Relaxed structures from a DFT study of the gas-phase protolysis YCl3 + HN(CH3)2 → Y(N(CH3)2)Cl2 + HCl

They can include metastable forms and fragments. Learned potentials proposed many of the starting structures.

The reactants' complex (2 C, 3 Cl, 7 H, 1 N and 1 Y atoms, singlet), relaxed in ωB97X-D3(BJ):
14
pbc="F F F"
Y -1.943 -0.162 0.602
Cl -2.087 2.24 0.054
Cl -1.66 -0.852 2.949
Cl -2.808 -1.819 -1.001
C 1.185 0.464 0.858
H 0.853 1.505 0.738
H 1.053 0.169 1.909
H 2.252 0.396 0.587
N 0.353 -0.404 -0.003
H 0.618 -1.373 0.16
C 0.522 -0.103 -1.441
H 1.578 -0.179 -1.747
H 0.168 0.92 -1.633
H -0.084 -0.804 -2.033
